Simulation summary

We ran r2SCAN on Ir3RhBa2Sb4 [No. 115] and found that its average net Bader charge per Ba atom is 1.28 e, its average net Bader charge per Rh atom is -0.50 e, its average net Bader charge per Ir atom is -1.07 e and its average net Bader charge per Sb atom is 0.29 e.
When PtC10N2H10Cl2 [No. 2] is calculated with r2SCAN+rVV10, the average net Bader charge per N atom is -1.27 e, the average net Bader charge per H atom is 0.10 e, the average net Bader charge per Pt atom is 0.71 e, the average net Bader charge per C atom is 0.19 e and the average net Bader charge per Cl atom is -0.54 e.
When CdAtBr [No. 11] is calculated with r2SCAN+rVV10, the average net Bader charge per Cd atom is 0.92 e, the average net Bader charge per At atom is -0.35 e and the average net Bader charge per Br atom is -0.57 e.
When C12H12Cl2N2Zn [P21/m] is calculated with r2SCAN+rVV10, the average net Bader charge per N atom is -1.35 e, the average net Bader charge per H atom is 0.08 e, the average net Bader charge per Zn atom is 1.18 e, the average net Bader charge per C atom is 0.16 e and the average net Bader charge per Cl atom is -0.68 e.
When Cs4TlSbCl12 [I41/amd] is calculated with r2SCAN+rVV10, the average net Bader charge per Cs atom is 0.87 e, the average net Bader charge per Tl atom is 1.37 e, the average net Bader charge per Sb atom is 2.33 e and the average net Bader charge per Cl atom is -0.60 e.
We ran r2SCAN on Ru12Y2Si7 [No. 174] and found that its average net Bader charge per Y atom is 1.78 e, its average net Bader charge per Ru atom is -0.63 e and its average net Bader charge per Si atom is 0.57 e.
We ran r2SCAN on PdNiLa2 [No. 11] and found that its average net Bader charge per La atom is 1.26 e, its average net Bader charge per Ni atom is -1.14 e and its average net Bader charge per Pd atom is -1.39 e.
When σ-AlTa2 is calculated with r2SCAN, the average net Bader charge per Ta atom is 0.03 e and the average net Bader charge per Al atom is -0.06 e.
When La3Ge7 [Cmmm] is calculated with r2SCAN, the average net Bader charge per La atom is 1.42 e and the average net Bader charge per Ge atom is -0.61 e.
When CoMoNb2 [No. 123] is calculated with r2SCAN, the average net Bader charge per Nb atom is 0.72 e, the average net Bader charge per Mo atom is -0.64 e and the average net Bader charge per Co atom is -0.80 e.
When LuSrIO6 [No. 163] is calculated with r2SCAN, the average net Bader charge per Sr atom is 1.71 e, the average net Bader charge per Lu atom is 2.23 e, the average net Bader charge per I atom is 3.65 e and the average net Bader charge per O atom is -1.27 e.
We ran r2SCAN on Au2Pd3Sc4 [No. 12] and found that its average net Bader charge per Sc atom is 1.60 e, its average net Bader charge per Pd atom is -1.15 e and its average net Bader charge per Au atom is -1.48 e.